Within r2SCAN+rVV10 shifted to the HSE06 gap, C6H16Cl4N4Pt (space group P21/c) is found to have a refractive index (589 nm, 46° from c) of 1.79, a refractive index n$_b$ at 589 nm of 1.84 and a refractive index at 589 nm for light polarized at 40° to a of 1.86. Within r2SCAN+U shifted to the HSE06 gap, CsMo(AsO$_4$)$_2$ (space group P$\bar{1}$) is found to have a refractive index at 589 nm normal to the bc plane of 1.72, a refractive index (589 nm, 41° from c) of 1.96 and a refractive index n at 41° from [010] (λ = 589 nm) of 2.04.